[r2SCAN] Ca2Cu4Ga3 (Cmce, #64): real dielectric function ε_1(633 nm) = -16, imaginary part of the relative permittivity at 633 nm = 12
[r2SCAN] Sr2HgOsO6 (R3): closest Os–O contact distance = 1.85 Å, closest Hg–O contact distance = 2.20 Å, closest Sr–O contact distance = 2.44 Å